Calculated properties

Q: What does PBEsol on HSE06 geometries give for the Hᵢ–Hᵢ pair in quartz (SiO₂) in P3₂21 (charge -1, spin 1/2, about C2 symmetry, nucleus: O with 2 Si at 1.58 to 1.73 Å, 2.23 Å from the atom with the most spin, mean of 2 alike) (remark: this charge is never the stable one)?
A: The isotropic ¹⁷O HFCC is 2.05 MHz, the ¹⁷O dipolar hyperfine coupling T (A∥ = a_iso + 2T) is -5.70 MHz, the e²qQ/h for ¹⁷O is -4.39 MHz and the net unpaired spin inside the atomic Voronoi polyhedron is 0.031 electrons.